Simulation summary

W(C2H5)Cl5···Zn(C2H5)Cl product complex formed by gas-phase ligand exchange between WCl6 and Zn(C2H5)2, singlet; ωB97X-D3(BJ); entropy with respect to the infinitely separated reactants (298 K, 1 bar): -158.9 J/(mol K); additional inter-reactant W–C bond distance: 2.84 Å; order of the additional tungsten-carbon bond between the two reacting species from Mayer analysis: 0.12; additional inter-reactant Cl–Zn bond distance: 2.75 Å; order of the additional chlorine-zinc bond between the two reacting species from Mayer analysis: 0.16; sum of Hirshfeld charges on the atoms of the first reactant: -0.18 e
reactant-complex minimum on the gas-phase potential energy surface for MoCl5 + Si(OCH3)(OSiH3)3 → Mo(CH3O)Cl4 + SiCl(OSiH3)3, doublet; second reactant: a molecular model of a methoxy group; surface modeled: silica; ωB97X-D3(BJ); entropy with respect to the infinitely separated reactants (298 K, 1 bar): -221.7 J/(mol K); sum of Hirshfeld charges on the atoms of the first reactant: -0.01 e; excess of spin-up over spin-down electrons on the first reactant's atoms: 0.98
MoClF5···AlCl2F product complex formed by gas-phase ligand exchange between MoF6 and AlCl3, singlet; ωB97X-D3(BJ); entropy with respect to the infinitely separated reactants (298 K, 1 bar): -168.8 J/(mol K); additional inter-reactant F–Al bond distance: 1.77 Å; order of the additional fluorine-aluminum bond between the two reacting species from Mayer analysis: 0.66; sum of Hirshfeld charges on the atoms of the first reactant: -0.02 e
pre-reaction complex for the gas-phase abstraction reaction AlH(CH3)2 + OH → AlH(CH2)(CH3) + H2O, doublet; ωB97X-D3(BJ); entropy with respect to the infinitely separated reactants (298 K, 1 bar): -120.6 J/(mol K); additional inter-reactant Al–O bond distance: 1.72 Å; order of the additional aluminum-oxygen bond between the two reacting species from Mayer analysis: 1.15; sum of Hirshfeld charges on the atoms of the first reactant: 0.26 e; excess of spin-up over spin-down electrons on the first reactant's atoms: 0.97
ligand-exchange intermediate for ScCl3(g) + SiH2Cl2(g) → ScHCl2(g) + SiHCl3(g), singlet, with both the old and the new bonds; ωB97X-D3(BJ); entropy with respect to the infinitely separated reactants (298 K, 1 bar): -168.3 J/(mol K); additional inter-reactant Sc–Si bond distance: 2.82 Å; order of the additional scandium-silicon bond between the two reacting species from Mayer analysis: 0.20; additional inter-reactant Sc–Cl bond distance: 2.55 Å; order of the additional scandium-chlorine bond between the two reacting species from Mayer analysis: 0.48; sum of Hirshfeld charges on the atoms of the first reactant: -0.02 e
reactant-side complex on the gas-phase pathway from WCl5 + cyclo[NHSiH2NHSiH2] to W(NHSiH2NHSiH2Cl)Cl4, doublet; second reactant: a molecular model of a silazane ring of two Si; surface modeled: silicon nitride; ωB97X-D3(BJ) (remark: a structure keeps a stray imaginary mode); entropy with respect to the infinitely separated reactants (298 K, 1 bar): -176.0 J/(mol K)
product complex of the gas-phase abstraction Ni(tmeda)Cl2 + SiH3 → Ni(tmeda)Cl + SiH3Cl, doublet; tmeda: tetramethylethylenediamine; ωB97X-D3(BJ) (ωB97X-V for some structures); entropy with respect to the infinitely separated reactants (298 K, 1 bar): -153.4 J/(mol K)
intermediate of the gas-phase ligand exchange Rh(C2H4)2Cp + Al(CH3)3 → Rh(C2H4)2(CH3) + Al(CH3)2Cp, singlet, with both the old and the new bonds; ωB97X-D3(BJ); entropy with respect to the infinitely separated reactants (298 K, 1 bar): -207.3 J/(mol K); additional inter-reactant Rh–Al bond distance: 2.64 Å; order of the additional rhodium-aluminum bond between the two reacting species from Mayer analysis: 0.24; sum of Hirshfeld charges on the atoms of the first reactant: 0.18 e
ligand-exchange intermediate for YCl3(g) + AlH3(g) → YHCl2(g) + AlH2Cl(g), singlet, with both the old and the new bonds; ωB97X-D3(BJ); entropy with respect to the infinitely separated reactants (298 K, 1 bar): -137.1 J/(mol K); additional inter-reactant Y–Al bond distance: 3.18 Å; order of the additional yttrium-aluminum bond between the two reacting species from Mayer analysis: 0.18; sum of Hirshfeld charges on the atoms of the first reactant: 0.07 e
gas-phase Al(CH3)2Cl···Al(C2H5)3 adduct formed prior to ligand exchange to Al(C2H5)(CH3)Cl and Al(C2H5)2(CH3), singlet; ωB97X-D3(BJ); entropy with respect to the infinitely separated reactants (298 K, 1 bar): -206.1 J/(mol K); additional inter-reactant Cl–Al bond distance: 2.29 Å; order of the additional chlorine-aluminum bond between the two reacting species from Mayer analysis: 0.63; sum of Hirshfeld charges on the atoms of the first reactant: -0.04 e
reactant complex of the gas-phase abstraction Ru(dmbd)(CO)3 + OH → Ru(CH3C(CH2)C(CH2)CH2)(CO)3 + H2O, doublet; dmbd: 2,3-dimethylbutadiene; ωB97X-D3(BJ); entropy with respect to the infinitely separated reactants (298 K, 1 bar): -127.8 J/(mol K); additional inter-reactant Ru–O bond distance: 2.47 Å; order of the additional ruthenium-oxygen bond between the two reacting species from Mayer analysis: 0.45; sum of Hirshfeld charges on the atoms of the first reactant: 0.27 e; excess of spin-up over spin-down electrons on the first reactant's atoms: 0.60
SiH2ClI···AlClI2 product complex formed by gas-phase ligand exchange between SiH2Cl2 and AlI3, singlet; ωB97X-D3(BJ); entropy with respect to the infinitely separated reactants (298 K, 1 bar): -152.8 J/(mol K); sum of Hirshfeld charges on the atoms of the first reactant: -0.06 e
gas-phase Pt(CH2CHCH2)2···Zn(C2H5)2 adduct formed prior to ligand exchange to Pt(CH2CHCH2)(C2H5) and Zn(CH2CHCH2)(C2H5), singlet; ωB97X-D3(BJ); entropy with respect to the infinitely separated reactants (298 K, 1 bar): -172.5 J/(mol K); additional inter-reactant Pt–Zn bond distance: 2.78 Å; order of the additional platinum-zinc bond between the two reacting species from Mayer analysis: 0.18; sum of Hirshfeld charges on the atoms of the first reactant: 0.15 e
product complex of the gas-phase reaction Zr(N(CH3)2)4 + Si(NH2)4 → Zr(NHSi(NH2)3)(N(CH3)2)3 + HN(CH3)2, singlet; second reactant: a molecular model of an amino group; surface modeled: silicon nitride; ωB97X-D3(BJ); entropy with respect to the infinitely separated reactants (298 K, 1 bar): -203.7 J/(mol K); additional inter-reactant Zr–N bond distance: 2.46 Å; order of the additional zirconium-nitrogen bond between the two reacting species from Mayer analysis: 0.39; sum of Hirshfeld charges on the atoms of the first reactant: 0.01 e
intermediate of the gas-phase reaction Hf(N(CH3)2)3Cp + HOSiH2OSiH2OH → Hf(OSiH2OSiH2OH)(N(CH3)2)3 + CpH, singlet, whose only reacting bonds are the old H-O and the new Hf-O and the new H-C, off the path; path: proton relay through the neighboring OH; second reactant: a molecular model of a pair of neighbouring silanols; surface modeled: silica; ωB97X-D3(BJ); entropy with respect to the infinitely separated reactants (298 K, 1 bar): -200.3 J/(mol K); additional inter-reactant Hf–O bond distance: 2.02 Å; order of the additional hafnium-oxygen bond between the two reacting species from Mayer analysis: 0.81; sum of Hirshfeld charges on the atoms of the first reactant: 0.18 e
RhH(CO)2···SiHCl3 product complex formed by gas-phase ligand exchange between RhCl(CO)2 and SiH2Cl2, singlet; ωB97X-D3(BJ); entropy with respect to the infinitely separated reactants (298 K, 1 bar): -175.7 J/(mol K); additional inter-reactant Rh–Si bond distance: 2.29 Å; order of the additional rhodium-silicon bond between the two reacting species from Mayer analysis: 0.90; additional inter-reactant Rh–H bond distance: 1.66 Å; order of the additional rhodium-hydrogen bond between the two reacting species from Mayer analysis: 0.56; sum of Hirshfeld charges on the atoms of the first reactant: 0.16 e
product complex of the gas-phase protolysis CoCp2 + N2H4 → Co(NH2NH)Cp + CpH, doublet; ωB97X-D3(BJ); entropy with respect to the infinitely separated reactants (298 K, 1 bar): -127.3 J/(mol K); sum of Hirshfeld charges on the atoms of the first reactant: -0.06 e; excess of spin-up over spin-down electrons on the first reactant's atoms: 1.01
an intermediate of the gas-phase silylation Rh(acac)(cod) + Si2H6 → Rh(SiH3)(cod) + SiH3OC(CH3)(CHC(CH3)(O)), singlet, whose only reacting bonds are the old Rh-O and the new Rh-Si; acac: acetylacetonate, cod: 1,5-cyclooctadiene; ωB97X-D3(BJ); entropy with respect to the infinitely separated reactants (298 K, 1 bar): -169.9 J/(mol K); additional inter-reactant Rh–Si bond distance: 2.33 Å; order of the additional rhodium-silicon bond between the two reacting species from Mayer analysis: 0.90; sum of Hirshfeld charges on the atoms of the first reactant: 0.24 e
the reactant complex of the gas-phase silylation CuCl + SiH2Cl2 → Cu(SiHCl2) + HCl, singlet; ωB97X-D3(BJ); entropy with respect to the infinitely separated reactants (298 K, 1 bar): -133.8 J/(mol K); additional inter-reactant Cu–Cl bond distance: 2.21 Å; order of the additional copper-chlorine bond between the two reacting species from Mayer analysis: 0.50; sum of Hirshfeld charges on the atoms of the first reactant: -0.16 e
pre-reaction complex for the gas-phase abstraction reaction AlCl3 + SiH3 → AlCl2 + SiH3Cl, doublet; ωB97X-D3(BJ); entropy with respect to the infinitely separated reactants (298 K, 1 bar): -129.3 J/(mol K); additional inter-reactant Al–Si bond distance: 2.70 Å; order of the additional aluminum-silicon bond between the two reacting species from Mayer analysis: 0.39; sum of Hirshfeld charges on the atoms of the first reactant: -0.19 e; excess of spin-up over spin-down electrons on the first reactant's atoms: 0.37
the product complex of the gas-phase protolysis Pt(acac)2 + HI → Pt(acac)I + Hacac, singlet; Hacac: acetylacetone (enol), acac: acetylacetonate; ωB97X-D3(BJ); entropy with respect to the infinitely separated reactants (298 K, 1 bar): -124.7 J/(mol K); sum of Hirshfeld charges on the atoms of the first reactant: 0.17 e
reactant complex of the gas-phase reaction CH3C(O)OH + Si(OCH3)(OSiH3)3 → CH3OH + Si(OSiH3)3(OC(O)(CH3)), singlet; second reactant: a molecular model of a methoxy group; surface modeled: silica; ωB97X-D3(BJ); entropy with respect to the infinitely separated reactants (298 K, 1 bar): -194.0 J/(mol K); sum of Hirshfeld charges on the atoms of the first reactant: 0.03 e
post-reactive complex for Ni(CH2CHCH2)2 + Si2H6 → Ni(CH2CHCH2)(SiH3) + SiH3CH2CHCH2 (silylation, gas phase), singlet; ωB97X-D3(BJ); entropy with respect to the infinitely separated reactants (298 K, 1 bar): -159.2 J/(mol K); C–Si bond length for the shorter additional bond between the two reactants: 2.58 Å; MBO(C–Si) for the shorter additional inter-reactant bond: 0.29; C–Si bond length for the longer additional bond between the two reactants: 2.84 Å; Mayer bond order of the longer additional C-Si bond between the two reactants: 0.17; sum of Hirshfeld charges on the atoms of the first reactant: 0.04 e
the product complex of the gas-phase silylation Ir(EtCp)(cod) + SiH4 → Ir(SiH3)(cod) + EtCpH, singlet; EtCpH: 1-ethylcyclopentadiene, cod: 1,5-cyclooctadiene; ωB97X-D3(BJ); entropy with respect to the infinitely separated reactants (298 K, 1 bar): -165.6 J/(mol K); sum of Hirshfeld charges on the atoms of the first reactant: 0.12 e
reactant-complex minimum on the gas-phase potential energy surface for Si(CH3)3(OCH3) + Si(NH2)(OSiH3)3 → Si(CH3)3(NH2) + Si(OCH3)(OSiH3)3, singlet; second reactant: a molecular model of an amino group on oxide; surface modeled: silicon oxynitride; ωB97X-D3(BJ); entropy with respect to the infinitely separated reactants (298 K, 1 bar): -199.8 J/(mol K); sum of Hirshfeld charges on the atoms of the first reactant: 0.10 e
reactant complex of the gas-phase oxygen transfer Ir(MeCp) + N2O → IrO(MeCp) + N2, triplet; ωB97X-D3(BJ); entropy with respect to the infinitely separated reactants (298 K, 1 bar): -149.4 J/(mol K); Ir–N bond length for the shorter additional bond between the two reactants: 1.84 Å; MBO(Ir–N) for the shorter additional inter-reactant bond: 1.31; Ir–N bond length for the longer additional bond between the two reactants: 3.03 Å; Mayer bond order of the longer additional Ir-N bond between the two reactants: 0.13; sum of Hirshfeld charges on the atoms of the first reactant: 0.22 e
reactant complex of the gas-phase oxidative addition Ir(MeCp) + HI → IrH(MeCp)I, triplet; ωB97X-D3(BJ); entropy with respect to the infinitely separated reactants (298 K, 1 bar): -138.2 J/(mol K); sum of Hirshfeld charges on the atoms of the first reactant: -0.20 e; excess of spin-up over spin-down electrons on the first reactant's atoms: 1.88
Rh(CH3)Cl2···Al(CH3)2Cl product complex formed by gas-phase ligand exchange between RhCl3 and Al(CH3)3, singlet; ωB97X-D3(BJ) (remark: a ground state's spin is unsure); entropy with respect to the infinitely separated reactants (298 K, 1 bar): -192.9 J/(mol K)
Re(CH3)F5···Al(CH3)2F product complex formed by gas-phase ligand exchange between ReF6 and Al(CH3)3, doublet; ωB97X-D3(BJ); entropy with respect to the infinitely separated reactants (298 K, 1 bar): -184.9 J/(mol K); additional inter-reactant F–Al bond distance: 1.85 Å; order of the additional fluorine-aluminum bond between the two reacting species from Mayer analysis: 0.54; sum of Hirshfeld charges on the atoms of the first reactant: -0.17 e; excess of spin-up over spin-down electrons on the first reactant's atoms: 1.00
reactant-side complex on the gas-phase pathway from Al(CH3)3 + cyclo[OSiH2OSiH2OSiH2] to Al(OSiH2OSiH2OSiH2CH3)(CH3)2, singlet; second reactant: a molecular model of a siloxane ring of three Si; surface modeled: silica; ωB97X-D3(BJ); entropy with respect to the infinitely separated reactants (298 K, 1 bar): -168.1 J/(mol K); sum of Hirshfeld charges on the atoms of the first reactant: -0.21 e
product complex of the gas-phase reaction MoO2Br2 + Si(OCH3)(OSiH3)3 → MoO2(OSi(OSiH3)3)Br + CH3Br, singlet; second reactant: a molecular model of a methoxy group; surface modeled: silica; ωB97X-D3(BJ); entropy with respect to the infinitely separated reactants (298 K, 1 bar): -208.3 J/(mol K); sum of Hirshfeld charges on the atoms of the first reactant: 0.15 e
pre-reaction complex for the gas-phase abstraction reaction RuOF4 + SiCl3 → RuOF3 + SiCl3F, doublet; ωB97X-D3(BJ); entropy with respect to the infinitely separated reactants (298 K, 1 bar): -136.4 J/(mol K); sum of Hirshfeld charges on the atoms of the first reactant: 0.01 e; excess of spin-up over spin-down electrons on the first reactant's atoms: 0.03